First-principles data

Q: What does transition-state theory on r2SCAN+rVV10 give for SiH2I2 adsorbed on amorphous SiO2 surface bearing 4.1 OH groups per nm² (A = 1.45 nm², P = 10 Pa) (remark: not checked against measurements; one patch of a glass that a learned potential made; the slab has a lower form)?
A: The log10(equilibrium coverage) of the molecularly adsorbed species at 250 °C, as a fraction of sites and with reactions neglected is -6.9.